| Formula | Space group | Theory | Result |
|---|---|---|---|
| AgIn4Ni | I422 | PBE | DOS near E_F (about ±0.2 eV) 0.483 states/eV per atom |
| Cd6S3SeTe2 | P3m1 | PBE | unit cell dimension a 4.387 angstrom; lattice parameter c 21.55 angstrom |